Calculated properties

La₂Au₂ZnSn in Pmc2₁, no. 26 | DFT-r2SCAN | shear modulus: 34 GPa | Young's modulus: 88 GPa
hexagonal LaCl₃ | DFT-r2SCAN | shear modulus: 18 GPa | Young's modulus: 46 GPa
TlZrSe₂ in P6₃/mmc, no. 194 | DFT-r2SCAN | shear modulus: 12 GPa | Young's modulus: 33 GPa
CsAgBr2 in P3221 | r2SCAN+rVV10 | shear modulus: 2.7 GPa | Young's modulus: 7.6 GPa
VFeSb in F4̄3m, no. 216, treated as non-magnetic | r2SCAN+rVV10 | shear modulus: 70 GPa | Young's modulus: 187 GPa
TeO₂ in P4̄2₁m, no. 113 | r2SCAN+rVV10 | shear modulus: 25 GPa | Young's modulus: 62 GPa; vs observed: TeO2 (amorphous): Young's modulus = 50.7 GPa (298 K, ultrasonic); TeO2 (tetragonal, P41212): shear modulus = 18.99 GPa (298 K, Hill average from single-crystal constants, ultrasonic pulse)
HoNiAl₂ in Cmcm, no. 63 | DFT-r2SCAN | shear modulus: 64.8 GPa | Young's modulus: 160 GPa
SrAu₂O₄ in I4₁/a, no. 88 | r2SCAN+rVV10 | shear modulus: 46 GPa | Young's modulus: 121 GPa
LaZn2Al2 in I4/mmm | DFT-r2SCAN | shear modulus: 54.5 GPa | Young's modulus: 134 GPa
BaSe₂ in C2/c, no. 15 | r2SCAN+rVV10 | shear modulus: 13 GPa | Young's modulus: 35 GPa
Pa₃Ge in Pm3̄m, no. 221 | DFT-r2SCAN | shear modulus: 59 GPa | Young's modulus: 152 GPa
ScTaRe2 in Fm-3m | DFT-r2SCAN | shear modulus: 92 GPa | Young's modulus: 244 GPa
Ti₃Ni₂Al₁₁ in I4/mmm, no. 139 | DFT-r2SCAN | shear modulus: 96 GPa | Young's modulus: 229 GPa
InGeTe3 in R-3 | r2SCAN+rVV10 | shear modulus: 15 GPa | Young's modulus: 38 GPa
Li₂C₂O₄ in P2₁/c, no. 14 | DFT-r2SCAN | shear modulus: 31.4 GPa | Young's modulus: 78 GPa
Zn₂NBr in Pna2₁, no. 33 | r2SCAN+rVV10 | shear modulus: 26 GPa | Young's modulus: 67 GPa